Calculated properties

SiSn (P-6m2) by r²SCAN => mean atomic volume 27 A^3/atom
Ba₂MnFeO₅ (Fmmm) by PBE+U => unit-cell parameter a 7.933 Å, cell parameter along the b axis 8.073 Å, unit-cell edge length c 17.62 Å
rock-salt AgCl, -1.5% uniaxial strain along [110] by GGA-PBEsol => energy relative to the unstrained structure 0.247 meV atom⁻¹, σ (uniaxial, tension positive) -0.245 GPa
Fe₅Ni₃ (C222), +1% biaxial strain in the (001) plane by GGA-PBEsol => net magnetic moment μ 1.8 μ_B/atom; vs observed: unstrained Fe0.625Ni0.375 (alloy): saturation moment per atom = 1.914 μB (2 K, mean moment, mainly fcc)